Simulation summary

crystal & symmetry & system & method & d_NN(Ge), bulk, q = +1 [Å] & Löwdin partial charge of Ge in the bulk for the +1 charge state [e] \\
\hline
gallium arsenide & F-43m, no. 216 & Ga-site Ge at the 30° As-core Shockley partial, Burgers vector 1/6⟨112⟩, line along ⟨110⟩, glide plane (111), core structure: glide set, with its core atoms paired along the line, one defect per 16.0 Å of line & r2SCAN & 2.46 & 0.25 \\